Computed values

We ran HSEsol on a nanosheet of AuGaSSe (remark: doubtful: this k-mesh is coarse for a metal) and found that its work function is 5.64 eV.
When a nanosheet of Mn2P2S3Te3 (in-plane εxx = εyy = +1%) is calculated with PW91 (remark: doubtful), the work function is 4.79 eV.
We ran LDA on a nanosheet of GaSbSe3 (in-plane εxx = εyy = +3%) and found that its work function is 4.59 eV.
When a sheet of MnPS3 (on the lattice of MnPSe3) is calculated with PBEsol, the work function is 5.22 eV.
When a nanosheet of NiSBr is calculated with LDA, the work function is 5.52 eV.
We ran PBEsol on a nanosheet of GeSc2Te4 (remark: doubtful) and found that its work function is 4.85 eV.
We ran PBEsol on a sheet of Ta4SeS (remark: doubtful) and found that its work function is 3.76 eV.
We ran r2SCAN on a nanosheet of NbNBr (remark: doubtful) and found that its work function is 4.71 eV.